Calculated properties

Calculations on Ca2NiAlO5 (Ima2, no. 46) with r2SCAN meta-GGA yield a rigidity modulus of 67 GPa and an elastic modulus (E) of 174 GPa.
With r2SCAN meta-GGA, we obtain for A15 Nb3Si (Pm-3n, no. 223) a rigidity modulus of 77 GPa and an elastic modulus (E) of 203 GPa.
With r2SCAN+rVV10, we obtain for Sr2YTaO6 (P21/c) a rigidity modulus of 81 GPa and an elastic modulus (E) of 206 GPa.
Calculations on Hf6CoBi2 (P-62m) with r2SCAN meta-GGA yield a rigidity modulus of 67 GPa and an elastic modulus (E) of 169 GPa.
With r2SCAN meta-GGA, we obtain for Tb2O2Se (P-3m1, no. 164) a rigidity modulus of 68 GPa and an elastic modulus (E) of 171 GPa.
Calculations on LaZnAl (P6_3mc, no. 186) with r2SCAN meta-GGA yield a rigidity modulus of 42 GPa and an elastic modulus (E) of 104 GPa.
Calculations on PbGe(BO3)2 (R-3) with r2SCAN meta-GGA yield a rigidity modulus of 61 GPa and an elastic modulus (E) of 159 GPa.
With r2SCAN+rVV10, we obtain for Ag2SiTe2Se (Cmc2_1, no. 36) a rigidity modulus of 13 GPa and an elastic modulus (E) of 36 GPa.
With r2SCAN+rVV10, we obtain for Hf3SnO8 (P2, no. 3) a rigidity modulus of 80 GPa and an elastic modulus (E) of 209 GPa.
Calculations on NpRu6Al5 (C2/m, no. 12) with r2SCAN meta-GGA yield a rigidity modulus of 98 GPa and an elastic modulus (E) of 255 GPa.
Calculations on Sc5MoN6 (C2/m) with r2SCAN meta-GGA yield a rigidity modulus of 172 GPa and an elastic modulus (E) of 409 GPa.
Calculations on Mg3FeSi2O8 (Pmc2_1, no. 26) with r2SCAN+U yield a rigidity modulus of 73 GPa and an elastic modulus (E) of 185 GPa.
Calculations on SrLaMnNbO6 (Pc, no. 7) with r2SCAN+U yield a rigidity modulus of 65 GPa and an elastic modulus (E) of 169 GPa.
Calculations on BaSn2O5 (Pbam, no. 55) with r2SCAN meta-GGA yield a rigidity modulus of 54 GPa and an elastic modulus (E) of 141 GPa.
With r2SCAN meta-GGA, we obtain for monoclinic Sr2ZnWO6 a rigidity modulus of 61 GPa and an elastic modulus (E) of 161 GPa.
With r2SCAN+U, we obtain for NaCrW2O8 (P2/c, no. 13) a rigidity modulus of 54 GPa and an elastic modulus (E) of 138 GPa.
Experimentally, Al2O3 (corundum, R-3c) has a shear modulus of 163 GPa (polycrystal, 298 K). Experimentally, Al2O3 (rhombohedral, R-3c) has a Young's modulus of 400 GPa (ceramic, 293 K). With r2SCAN meta-GGA, we obtain for θ-Al2O3 (C2/m, no. 12) a rigidity modulus of 113 GPa and an elastic modulus (E) of 287 GPa.
With r2SCAN meta-GGA, we obtain for MnGaAl (Amm2, no. 38) a rigidity modulus of 66 GPa and an elastic modulus (E) of 160 GPa.
Experiment gives Cu0.5Ni0.5 (alloy, Fm-3m) a Young's modulus of 200 GPa (film, homogeneous annealed foil, (111) texture, in-plane, microtensile test). With r2SCAN meta-GGA, we obtain for L11 NiCu (R-3m) a rigidity modulus of 81 GPa and an elastic modulus (E) of 213 GPa.
Calculations on ScZr3N (Pm-3m, no. 221) with r2SCAN meta-GGA yield a rigidity modulus of 64 GPa and an elastic modulus (E) of 165 GPa.
Calculations on YGe3 (Cmcm, no. 63) with DFT (PBEsol) yield a rigidity modulus of 57 GPa and an elastic modulus (E) of 139 GPa.
Calculations on La3ZnO (Cmcm, no. 63) with r2SCAN+rVV10 yield a rigidity modulus of 26 GPa and an elastic modulus (E) of 69 GPa.
With r2SCAN meta-GGA, we obtain for Zn2TaN3 (Cmc2_1, no. 36) a rigidity modulus of 60 GPa and an elastic modulus (E) of 161 GPa.
Calculations on Sn3Se4 (R-3m) with r2SCAN+rVV10 yield a rigidity modulus of 14 GPa and an elastic modulus (E) of 37 GPa.
Calculations on Ni6O7 (P-1, no. 2) with r2SCAN+U yield a rigidity modulus of 93 GPa and an elastic modulus (E) of 237 GPa.
Calculations on NiV2Se4 (C2/m, no. 12) with r2SCAN+rVV10 yield a rigidity modulus of 47 GPa and an elastic modulus (E) of 117 GPa.
With r2SCAN+rVV10, we obtain for Ba2MgAg3Bi4 (P-4m2) a rigidity modulus of 21 GPa and an elastic modulus (E) of 55 GPa.
Calculations on LaCuZn (Imma, no. 74) with r2SCAN meta-GGA yield a rigidity modulus of 20 GPa and an elastic modulus (E) of 54 GPa.
With r2SCAN+rVV10, we obtain for SrBi2 (C2/m, no. 12) a rigidity modulus of 14 GPa and an elastic modulus (E) of 37 GPa.
With r2SCAN meta-GGA, we obtain for Hf2NiGa3 (R-3m, no. 166) a rigidity modulus of 92 GPa and an elastic modulus (E) of 227 GPa.
With r2SCAN meta-GGA, we obtain for IrBi2 (P2_1/c, no. 14) a rigidity modulus of 56 GPa and an elastic modulus (E) of 141 GPa.
With r2SCAN meta-GGA, we obtain for WSi (P213) a rigidity modulus of 141 GPa and an elastic modulus (E) of 356 GPa.